First-principles data

- Sc0.25Y0.75VO4 in No. 141, chemically disordered alloy: HSE06 theoretical E_g^SOC 4.38 eV, theoretical band-gap bowing 0.17 eV
- Zr0.625Hf0.375O2 in No. 14, chemically disordered alloy: HSE06 theoretical E_g^SOC 5.31 eV, theoretical smallest valence-to-conduction band separation at the same k-point 5.37 eV, theoretical band-gap bowing 0.34 eV
- Hg0.257Mg0.743Te in No. 216, chemically disordered alloy: HSE06 theoretical E_g^SOC 1.87 eV, theoretical band-gap bowing 1.67 eV
- Al1.5Y0.5O3 in No. 167, chemically disordered alloy: HSE06 (remark: The cell didn't keep the structure that is given, since its atoms moved up to 1.3 Å from their sites, so its values are those of a distorted form) theoretical E_g^SOC 6.11 eV
- Ca2Ge0.25Si0.75O4 in No. 62, chemically disordered alloy: HSE06 theoretical E_g^SOC 5.76 eV, theoretical smallest valence-to-conduction band separation at the same k-point 5.94 eV, theoretical band-gap bowing 0.29 eV
- Y5.333In0.667WO12 in R-3, random alloy: HSE06 theoretical E_g^SOC 4.43 eV
- Ga0.75Sc0.25TaO4 in No. 13, chemically disordered alloy: HSE06 theoretical E_g^SOC 5.20 eV, theoretical smallest valence-to-conduction band separation at the same k-point 5.50 eV, theoretical band-gap bowing 0.88 eV
- Ga0.25Sc0.75TaO4 in No. 13, chemically disordered alloy: HSE06 theoretical E_g^SOC 5.46 eV, theoretical smallest valence-to-conduction band separation at the same k-point 5.70 eV, theoretical band-gap bowing 1.57 eV
- CuAlTe1.5S0.5 in No. 122, chemically disordered alloy: HSE06 theoretical E_g^SOC 1.93 eV, theoretical band-gap bowing 2.45 eV, bowing parameter with spin-orbit coupling 2.35 eV
- GaTe0.636Se0.364 in P63/mmc, random alloy: HSE06 theoretical E_g^SOC 1.20 eV, theoretical smallest valence-to-conduction band separation at the same k-point 1.51 eV, theoretical band-gap bowing 0.04 eV
- CuAl0.625Ga0.375S2 in No. 122, chemically disordered alloy: HSE06 theoretical E_g^SOC 2.67 eV, theoretical band-gap bowing 0.45 eV
- Ti0.5Zr0.5S3 in No. 11, chemically disordered alloy: HSE06 theoretical E_g^SOC 1.50 eV, theoretical smallest valence-to-conduction band separation at the same k-point 1.53 eV, theoretical band-gap bowing 0.18 eV